Calculated properties

formula; system; theory; remark; shortest silver-copper distance [Å]; Bader charge of the Ag solute [e]; additional expansion perpendicular to the boundary plane vs. the clean boundary [Å]
Ag impurity in the coherent twin boundary (Σ3 [1-10](111) symmetric tilt) of FCC Cu; occupying Cu lattice sites, 3.01 solutes per nm²; r2SCAN; the solute's site lies off the boundary plane; 2.53; -0.18; 0.11